Calculated properties

Compound  Symmetry  Method  Computed bandgap energy [eV]
MgYZn₄  #191  WC  0.00